With HISS, we obtain for the Cl6 La1 Na3 (11-20) surface (space group R-3, no. 148) (3.5 Å thin film) a conduction band minimum below the vacuum level of 2.30 eV.